Calculated properties

We ran HSE06 on r2SCAN+rVV10 geometries on a free-standing (100) slab of nonpolar orthorhombic (Pbcn) Hf0.5Zr0.5O2 with 6 cation layers (indexed on a 4.9 × 5.7 × 5.2 Å cell, Hf and Zr in alternate planes, at +1.5% biaxial strain, bare) (remark: not checked against measurements; the k-mesh can miss a band edge) and found that its electron affinity from the bulk CBM, averaged over both surfaces is 2.68 eV.
When a free-standing (101) slab of tetragonal (P42/nmc) ZrO2 with 3 cation layers (indexed on a 3.6 × 3.6 × 5.2 Å cell, bare) is calculated with one-shot HSE06 on r2SCAN+rVV10 orbitals and geometries (remark: not checked against measurements; the k-mesh can miss a band edge), the electron affinity from the bulk CBM, averaged over both surfaces is 2.52 eV.
When an isolated HfO2(100) slab of 5 cation layers cleaved from the bulk polar orthorhombic Pmn21 phase (indexed on a 3.4 × 5.1 × 3.8 Å cell, bare) is calculated with one-shot HSE06 on r2SCAN+rVV10 orbitals and geometries (remark: not checked against measurements; the k-mesh can miss a band edge), the electron affinity from the bulk CBM, averaged over both surfaces is 0.88 eV.